YKF4 (space group R-3m, no. 166); HSE06@PBE; calculated band gap 9.44 eV
Sn2CuAu (space group P-31m, no. 162); DFT (PBEsol); lattice constant a 7.360 Å; lattice constant c 5.240 Å; density 10.09 g/cm³; mean distance to the nearest neighbour 2.684 Å; shortest distance from Sn to its first shell of neighbours 2.748 Å; longest distance from Sn to its first shell of neighbours 2.826 Å
CuHgC2O6 (space group R-3, no. 148); MACE-MPA-0 (machine-learned potential); lowest optical phonon at the zone centre (negative if imaginary) 84.74 cm⁻¹
sinoite (Si2N2O), under uniaxial strain of +1% in the [100] direction; PET-OMat-S (machine-learned potential); energy relative to the unstrained cell 1.002 meV/atom; uniaxial stress, positive in tension 2.700 GPa
Al4Ga3ScN8 (space group Cm, no. 8); PBEsol0; calculated smallest direct gap 5.044 eV
AlGa5Sb6 (space group C222, no. 21); DFT (PBE); formation energy -0.16 eV/atom
Te (space group C2/m, no. 12); PBE+D3(BJ); density 6.752 g/cm³; mean distance to the nearest neighbour 3.128 Å; lattice constant a 7.651 Å; lattice constant b 4.447 Å; lattice constant c 5.533 Å; β of the conventional cell 90.24 °; vs lab value: Te (hexagonal-rhombohedral, P3121): density = 6.25 g/cm³
Ga3PAsSb (space group Cm); DFT (PBEsol); hole mass (harmonic mean over directions) 0.074 m_e